Computed values

A Zn atom (bonded to 5 O; to 4 O without the defect; 2.73 Å from the defect) at interstitial H (charge -1; as a hydroxyl; nearest metals Zn at 2.4 Å, Zn at 2.6 Å, Zn at 2.7 Å, Zn at 2.7 Å and Zn at 2.7 Å) in amorphous oxide of Ga and Zn in the atomic ratio 1:5 was studied in HSE06 on r2SCAN geometries (remark: such values missed their lab check; a learned potential made the glass; metals trap two of the electrons, and in HSE06 such forms are almost never as stable as charge +1; includes a lasting rearrangement of the glass), where its quadrupole coupling C_Q of ⁶⁷Zn equals -11.5 MHz.